According to Boltzmann equation in the hybrid HSE06, AlBO₃ (space group #63) (temperature: 300) has a mean lattice thermal conductivity at 300 K by the Boltzmann equation in HSE06 of 33.30 W/(m K), a lattice thermal conductivity in its worst direction at 300 K by the Boltzmann equation in HSE06 of 25.48 W/(m K), a ratio of the best direction's lattice thermal conductivity to the worst's at 300 K by the Boltzmann equation in HSE06 of 1.84, a mean width of the phonons, as a share of their frequency, at 300 K by the Boltzmann equation in HSE06 of 0.82 % and a share of the lattice thermal conductivity that is tunnelling between modes at 300 K by the Boltzmann equation in HSE06 of 0.89 %. According to Boltzmann equation in the hybrid HSE06, Si₃As₄ (space group #12) (temperature: 300) has a mean lattice thermal conductivity at 300 K by the Boltzmann equation in HSE06 of 13.80 W/(m K), a lattice thermal conductivity in HSE06 at 300 K in the worst direction of 2.15 W/(m K), a ratio of the lattice thermal conductivity in HSE06 at 300 K in the best direction to that in the worst of 14.2, a mean width of the phonons, as a share of their frequency, in HSE06 at 300 K of 0.4 % and a share of the lattice thermal conductivity that is tunnelling between modes at 300 K by the Boltzmann equation in HSE06 of 0.75 %. At the Boltzmann equation in the hybrid HSE06 level, Cs2Te3 (space group Cmc21) (temperature: 300) (remark: relaxed again to a volume 12% larger than its try's) shows a mean lattice thermal conductivity at 300 K by the Boltzmann equation in HSE06 of 0.26 W/(m K), a lattice thermal conductivity in its worst direction at 300 K by the Boltzmann equation in HSE06 of 0.24 W/(m K), a ratio of the best direction's lattice thermal conductivity to the worst's at 300 K by the Boltzmann equation in HSE06 of 1.25, a mean width of the phonons, as a share of their frequency, at 300 K by the Boltzmann equation in HSE06 of 5.89 % and a share of the lattice thermal conductivity that is tunnelling between modes at 300 K by the Boltzmann equation in HSE06 of 26.66 %. At the Boltzmann equation in the hybrid HSE06 level, BeGeN₂ (space group #122) (temperature: 300) shows a mean lattice thermal conductivity at 300 K by the Boltzmann equation in HSE06 of 82.11 W/(m K), a lattice thermal conductivity in its worst direction at 300 K by the Boltzmann equation in HSE06 of 77.31 W/(m K), a ratio of the best direction's lattice thermal conductivity to the worst's at 300 K by the Boltzmann equation in HSE06 of 1.19, a mean width of the phonons, as a share of their frequency, at 300 K by the Boltzmann equation in HSE06 of 0.22 % and a share of the lattice thermal conductivity that is tunnelling between modes at 300 K by the Boltzmann equation in HSE06 of 0.36 %. At the Boltzmann equation in the hybrid HSE06 level, CsYZnTe₃ (cesium yttrium zinc telluride) (space group #63) (temperature: 300) shows a mean lattice thermal conductivity at 300 K by the Boltzmann equation in HSE06 of 0.82 W/(m K), a lattice thermal conductivity in its worst direction at 300 K by the Boltzmann equation in HSE06 of 0.31 W/(m K), a ratio of the best direction's lattice thermal conductivity to the worst's at 300 K by the Boltzmann equation in HSE06 of 4.31, a mean width of the phonons, as a share of their frequency, at 300 K by the Boltzmann equation in HSE06 of 3.13 % and a share of the lattice thermal conductivity that is tunnelling between modes at 300 K by the Boltzmann equation in HSE06 of 10.45 %. At the Boltzmann equation in the hybrid HSE06 level, Ga₃AlN₄ (gallium aluminum nitride) (space group #186) (temperature: 300) shows a mean lattice thermal conductivity at 300 K by the Boltzmann equation in HSE06 of 140.69 W/(m K), a lattice thermal conductivity in its worst direction at 300 K by the Boltzmann equation in HSE06 of 139.22 W/(m K), a ratio of the best direction's lattice thermal conductivity to the worst's at 300 K by the Boltzmann equation in HSE06 of 1.03, a mean width of the phonons, as a share of their frequency, at 300 K by the Boltzmann equation in HSE06 of 0.34 % and a share of the lattice thermal conductivity that is tunnelling between modes at 300 K by the Boltzmann equation in HSE06 of 0.29 %. At the Boltzmann equation in the hybrid HSE06 level, monoclinic double perovskite La₂MgHfO₆ (temperature: 300) shows a mean lattice thermal conductivity at 300 K by the Boltzmann equation in HSE06 of 3.76 W/(m K), a lattice thermal conductivity in its worst direction at 300 K by the Boltzmann equation in HSE06 of 3.27 W/(m K), a ratio of the best direction's lattice thermal conductivity to the worst's at 300 K by the Boltzmann equation in HSE06 of 1.27, a mean width of the phonons, as a share of their frequency, in HSE06 at 300 K of 2.8 % and a share of the lattice thermal conductivity that is tunnelling between modes at 300 K by the Boltzmann equation in HSE06 of 11.21 %. According to Boltzmann equation in the hybrid HSE06+D3, BaGeAs₂ (space group #122) (temperature: 300) (remark: k-mesh untested) has a mean lattice thermal conductivity at 300 K by the Boltzmann equation in HSE06 of 0.90 W/(m K), a lattice thermal conductivity in its worst direction at 300 K by the Boltzmann equation in HSE06 of 0.62 W/(m K) and a ratio of the best direction's lattice thermal conductivity to the worst's at 300 K by the Boltzmann equation in HSE06 of 1.68. At the Boltzmann equation in the hybrid HSE06 level, NaCuO₂ (sodium copper oxide) (space group #12) (temperature: 300) shows a mean lattice thermal conductivity at 300 K by the Boltzmann equation in HSE06 of 16.67 W/(m K), a lattice thermal conductivity in HSE06 at 300 K in the worst direction of 4.15 W/(m K), a ratio of the lattice thermal conductivity in HSE06 at 300 K in the best direction to that in the worst of 9.2, a mean width of the phonons, as a share of their frequency, in HSE06 at 300 K of 2.2 % and a share of the lattice thermal conductivity that is tunnelling between modes at 300 K by the Boltzmann equation in HSE06 of 1.62 %. At the Boltzmann equation in the hybrid HSE06 level, HoNbO₃ (holmium niobium oxide) (space group #46) (temperature: 300) shows a mean lattice thermal conductivity at 300 K by the Boltzmann equation in HSE06 of 22.83 W/(m K), a lattice thermal conductivity in HSE06 at 300 K in the worst direction of 7.18 W/(m K), a ratio of the lattice thermal conductivity in HSE06 at 300 K in the best direction to that in the worst of 4.6, a mean width of the phonons, as a share of their frequency, in HSE06 at 300 K of 0.7 % and a share of the lattice thermal conductivity that is tunnelling between modes at 300 K by the Boltzmann equation in HSE06 of 1.65 %. According to Boltzmann equation in the hybrid HSE06, CuAu-ordered GaAlN₂ (space group #115) (temperature: 300, grain: 20) has a mean lattice thermal conductivity at 300 K by the Boltzmann equation in HSE06 of 148.82 W/(m K), a lattice thermal conductivity in its worst direction at 300 K by the Boltzmann equation in HSE06 of 122.88 W/(m K), a ratio of the best direction's lattice thermal conductivity to the worst's at 300 K by the Boltzmann equation in HSE06 of 1.32, a mean width of the phonons, as a share of their frequency, at 300 K by the Boltzmann equation in HSE06 of 0.33 %, a share of the lattice thermal conductivity that is tunnelling between modes at 300 K by the Boltzmann equation in HSE06 of 0.04 % and a mean lattice thermal conductivity in HSE06 at 300 K in grains of 20 nm of 18.4 W/(m K). According to Boltzmann equation in the hybrid HSE06, 2H-SiC (space group #186) (temperature: 300) has a mean lattice thermal conductivity at 300 K by the Boltzmann equation in HSE06 of 530.17 W/(m K), a lattice thermal conductivity in its worst direction at 300 K by the Boltzmann equation in HSE06 of 481.89 W/(m K), a ratio of the best direction's lattice thermal conductivity to the worst's at 300 K by the Boltzmann equation in HSE06 of 1.15, a mean width of the phonons, as a share of their frequency, at 300 K by the Boltzmann equation in HSE06 of 0.13 % and a share of the lattice thermal conductivity that is tunnelling between modes at 300 K by the Boltzmann equation in HSE06 of 0.01 %. Experimentally, SiC (phase not stated) has a thermal conductivity of 4.9 W/(cm K), or 490 W/(m K) (300 K). According to Boltzmann equation in the hybrid HSE06, GeVO4 (space group I41md) (temperature: 300) (remark: without scattering by spins) has a mean lattice thermal conductivity at 300 K by the Boltzmann equation in HSE06 of 15.60 W/(m K), a lattice thermal conductivity in its worst direction at 300 K by the Boltzmann equation in HSE06 of 14.25 W/(m K) and a ratio of the best direction's lattice thermal conductivity to the worst's at 300 K by the Boltzmann equation in HSE06 of 1.28. According to Boltzmann equation in the hybrid HSE06, MgIn₂P₁₂N₂₂ (space group #6) (temperature: 300) has a mean lattice thermal conductivity at 300 K by the Boltzmann equation in HSE06 of 20.73 W/(m K), a mean width of the phonons, as a share of their frequency, at 300 K by the Boltzmann equation in HSE06 of 0.57 % and a share of the lattice thermal conductivity that is tunnelling between modes at 300 K by the Boltzmann equation in HSE06 of 1.35 %. At the Boltzmann equation in the hybrid HSE06 level, ScOF (space group #11) (temperature: 300) shows a mean lattice thermal conductivity at 300 K by the Boltzmann equation in HSE06 of 9.32 W/(m K), a lattice thermal conductivity in its worst direction at 300 K by the Boltzmann equation in HSE06 of 8.06 W/(m K), a ratio of the best direction's lattice thermal conductivity to the worst's at 300 K by the Boltzmann equation in HSE06 of 1.24, a mean width of the phonons, as a share of their frequency, at 300 K by the Boltzmann equation in HSE06 of 2.94 % and a share of the lattice thermal conductivity that is tunnelling between modes at 300 K by the Boltzmann equation in HSE06 of 4.46 %. According to Boltzmann equation in the hybrid HSE06, BaMgPt₂O₆ (barium magnesium platinum oxide) (space group #193) (temperature: 300) has a mean lattice thermal conductivity at 300 K by the Boltzmann equation in HSE06 of 11.67 W/(m K), a lattice thermal conductivity in HSE06 at 300 K in the worst direction of 2.87 W/(m K), a ratio of the lattice thermal conductivity in HSE06 at 300 K in the best direction to that in the worst of 5.6, a mean width of the phonons, as a share of their frequency, in HSE06 at 300 K of 1.0 % and a share of the lattice thermal conductivity that is tunnelling between modes at 300 K by the Boltzmann equation in HSE06 of 1.78 %.